DFT results

alpha-Si3N4, C atom occupying a N lattice site (site 4 of 4), 1/16 substitution by PBE+D3(BJ) (remark: doubtful: it includes the strain energy of another functional's geometry) => substitution energy 3.73 eV